Crystal, Space group, Case, Method, Volume per atom [Å³/atom]
TaNb2MoCo8, R3m, "(0001) biaxial strain, ε = +2%", DFT-PBEsol, 12